DFT (PBEsol) gives hcp In (P63/mmc) an electronic density of states near the Fermi level (within about 0.4 eV) of 0.468 states/eV per atom and a maximum zone-centre vibrational frequency of the computational cell of 116.1 1/cm.